{"formula": "GaNiMn2 martensite", "sg": "No. 119", "xc": "r2SCAN", "states at the Fermi level per eV per atom of its element (Mn 3d)": 0.58, "states at the Fermi level per eV per atom of its element (Ni 3d)": 0.80, "states at the Fermi level per eV per atom of its element (Ga 4s)": 0.031, "states at the Fermi level per eV per atom of its element (Ga 4p)": 0.35}